- Ba₃Al₂Ge₂ in Immm: DFT (r2SCAN) maximum phonon energy 45 meV
- LaPdAg in Pnma: DFT (r2SCAN) maximum phonon energy 18 meV
- half-Heusler MgNiBi: PBEsol + spin-orbit coupling maximum phonon energy 29 meV
- β-Mg₁₇Al₁₂: DFT (r2SCAN) maximum phonon energy 41 meV
- PrPdIn in P-62m: DFT (r2SCAN) maximum phonon energy 21 meV
- NiAs-type CuSn in P6₃/mmc: PBEsol + spin-orbit coupling maximum phonon energy 30 meV
- ZrSi2-type HfGe₂: DFT (r2SCAN) maximum phonon energy 31 meV
- zincblende AlP in F-43m, n-type carriers: PBEsol on HSE06 bands (remark: The power factor isn't converged with the carriers' mesh of wavevectors) maximum phonon energy 61 meV
- ordered Hf₀.₅Zr₀.₅Al₂ in F-43m: PBEsol + spin-orbit coupling maximum phonon energy 61 meV
- TmCuAs2 in P4/nmm: DFT (r2SCAN) maximum phonon energy 27 meV
- chalcopyrite-type ZnSiP₂, free holes: PBEsol on HSE06 bands + spin-orbit coupling (remark: The power factor isn't converged with the carriers' mesh of wavevectors) maximum phonon energy 63 meV
- ThNi₂B₂C in I4/mmm: PBEsol + spin-orbit coupling maximum phonon energy 160 meV
- hR3-CaSi₂: DFT (r2SCAN) maximum phonon energy 53 meV
- Heusler YAu2In in Fm-3m: DFT (r2SCAN) maximum phonon energy 20 meV
- Hf₂InC MAX phase in P6₃/mmc: PBEsol + spin-orbit coupling maximum phonon energy 79 meV
- γ′-Cu₃Al: DFT (r2SCAN) maximum phonon energy 39 meV
- LuHCl in R-3m: DFT (r2SCAN) maximum phonon energy 150 meV
- Nd₃Ga in Pm-3m: DFT (r2SCAN) maximum phonon energy 19 meV
- CsCl-type IrAl: DFT (r2SCAN) maximum phonon energy 54 meV
- 2H-MoTe₂ in P6₃/mmc, n-type carriers: PBEsol on HSE06 bands + spin-orbit coupling maximum phonon energy 36 meV
- MoNiP in P-62m: DFT (r2SCAN) maximum phonon energy 52 meV
- SrMgIr₂Si in P4/nmm: PBEsol + spin-orbit coupling maximum phonon energy 55 meV
- CaZnSn in P63mc: DFT (r2SCAN) maximum phonon energy 28 meV
- Ti₈ON₇ in Fm-3m: DFT (r2SCAN) maximum phonon energy 84 meV